crystal; case; theory; remark; result
gas-phase protolysis NiCp2 + HBr → NiCpBr + CpH; -; ωB97M-V//ωB97X-D3(BJ); -; "Eckart transmission coefficient for the highest-energy transition state at 100 °C 1; Eckart transmission coefficient for the highest-energy transition state at 200 °C 1; Eckart transmission coefficient for the highest-energy transition state at 300 °C 1; Eckart transmission coefficient for the highest-energy transition state at 400 °C 1"
Ti_Co defect 1.9 Å beneath the Co/Si-terminated (110) surface of CoSi2; Ti relaxes off the site; r2SCAN+rVV10 on rescaled rev-vdW-DF2 geometries; "the same calculation in rev-vdW-DF2 missed its lab check on pure metals; metastable, as the impurity lies lower away from the site"; formation energy of substitutional Ti on the Co site, referenced to solid Ti and ferromagnetic solid Co 1.12 eV
bare θ-TaN(0001), ending in Ta; "surface Ta atom (bonded to 3 N, and to Mo and Cl of the adsorbate; level with the adsorbate-free surface's top heavy atom) beside reacted MoO2Cl2 (split into ClMo (on Ta), 2 × O (on Ta) and Cl (on Ta)), coverage 1.12 per nm²"; r2SCAN ΔSCF on r2SCAN+rVV10 geometries; "its lab check passed, but had no case like this; the surface is metastable, as it has a lower form; its calibration, in a metal, may not carry over; other products may be lower"; Ta 4f7/2 core-level binding energy (CLBE, Fermi-level reference, aligned to one measured peak) 22.50 eV
initially bare Si(111), with adatoms and rest atoms (2×2), after adsorbing 5.2 Cl per nm²; 1.53 nm² cell; HSE06//r2SCAN+rVV10; "a rebuilt layer, which a real surface needn't reach; r2SCAN+rVV10 missed its lab check on level shifts"; change in vacuum level on surface modification, aligned to the potential in the slab interior 0.78 eV